Calculations on ordered In₀.₂Ga₀.₈Sb(010) (Imm2, no. 44) (thickness t = 10.9 Å) with r²SCAN yield an electron affinity (EA) of 3.98 eV.

With PBEsol, we obtain for O₃SiZn (R32, no. 155) a theoretical widest DOS gap near the Fermi level EF of 3.178 eV and a theoretical energy of the lowest unoccupied state relative to the highest occupied state of 3.178 eV.

With LDA, we obtain for GaI₅Na₄(100) (C2/m, no. 12) (thickness t = 6.6 Å) an electron affinity (EA) of 2.84 eV.

Calculations on Cu₂ScSi(001) (Cmcm, no. 63) (thickness t = 6.3 Å) with r²SCAN yield a density of states within about 0.2 eV of the Fermi energy of 0.552 states/eV per atom.

Calculations on CaGaScZn(110) (F-43m, no. 216) (thickness t = 4.9 Å) with HSE06 (remark: doubtful: it includes the strain energy of another functional's geometry) yield a surface energy of 0.71 J m-2.

With HSE06, we obtain for KLuO₂(11-20) (R-3m, no. 166) (thickness t = 5.0 Å) a surface energy of 1.37 J m-2.

With r²SCAN, we obtain for chalcopyrite AgGaTe₂ a modulus of rigidity (Hill average) of 18.33 GPa, an E_Hill of 48.68 GPa, an elastic stiffness constant C11 of 63.87 GPa, an elastic stiffness constant C12 of 38.49 GPa, an elastic stiffness constant C13 of 39.92 GPa and an elastic stiffness constant C33 of 59.98 GPa.

Calculations on CdCr₂O₈Sr (I-4m2, no. 119) with PET-MAD-S 1.6 (machine-learned potential) yield a volume of 14.2 Å^3/atom.

With HSE06, we obtain for Cu2CdGeTe4 (I-42m) (remark: doubtful) a theoretical widest DOS gap near the Fermi level EF of 0.754 eV.

With HISS, we obtain for CdN₂Si (Pna2₁, no. 33) a theoretical direct gap Eg,dir of 4.136 eV.

Calculations on a neutral Ru-on-Ge antisite in Ru4Zn2GaGe (P4/mmm) (32-atom cell) with r2SCAN+SOC yield a density of states within about 0.4 eV of the Fermi energy of 1.036 states/eV per atom.

With HSE06, we obtain for BaZnCO3F2 (P63/m) a theoretical widest DOS gap near the Fermi level EF of 7.014 eV and a theoretical energy of the lowest unoccupied state relative to the highest occupied state of 7.014 eV.

Calculations on a sheet of ScTaO4 (P2/m) (2 layers) with r²SCAN yield an electron affinity (EA) of 4.31 eV.

Calculations on a neutral S vacancy (site 2 of 2) in La2S3 (C2/m) (30-atom cell) with Hartree-Fock (remark: doubtful) yield a net spin magnetization integrated over the cell of 2 μ_B.

With PBEsol, we obtain for Li on the Ag site in AgAsO₃ (R-3, no. 148) (1 in every 8 substituted) a theoretical widest DOS gap near the Fermi level EF of 0.558 eV and a theoretical energy of the lowest unoccupied state relative to the highest occupied state of 0.558 eV.

With LDA, we obtain for P on the Si site in Sc₂SiTe (R-3m, no. 166) (1 in every 7 substituted) (remark: doubtful: it includes the strain energy of another functional's geometry) a substitutional energy of -2.15 eV.

With HSE06, we obtain for neutral Mo on the Ni site (next to 2 Mo and 10 Ni) in MoNi₈ (I4/mmm, no. 139) (periodic cell with 27 atoms) a density of states within about 0.4 eV of the Fermi energy of 0.635 states/eV per atom.

With PBEsol, we obtain for AuBaBiPtSb(010) (P2₁/m, no. 11) (thickness t = 9.6 Å) an E_vac − EF of 3.73 eV.

Calculations on a neutral Cu vacancy in CuO₅RuSr (C2/c, no. 15) (periodic cell with 32 atoms) with r²SCAN yield an average outward relaxation of the first-neighbor shell around the defect of 0.075 Å and a largest displacement magnitude among host-lattice atoms of 0.424 Å.

With HSE06, we obtain for Mg₅Ta₂Zr₂ (Immm, no. 71) a bulk modulus B of 67 GPa.

With r2SCAN+rVV10, we obtain for HgKS(001) (C2/m, no. 12) (thickness t = 7.1 Å) a VBM depth below vacuum of 3.26 eV.

With r²SCAN, we obtain for Mo substituting for Hf (next to 6 N) in Hf2Nb2CN3 (P4/mmm) (1 in 8) (remark: doubtful) a substitutional energy of 2.90 eV.

Calculations on NbScSi(001) (P4/nmm, no. 129) (thickness t = 14.6 Å) with PBEsol+DMFT yield a theoretical bandgap of 0.00 eV.

With r2SCAN+D3(BJ), we obtain for neutral S on the W site (3-fold site) in S₅Te₃V₂W₂ (Pm, no. 6) (periodic cell with 24 atoms) an average outward relaxation of the first-neighbor shell around the defect of 0.117 Å and a largest displacement magnitude among host-lattice atoms of 1.487 Å.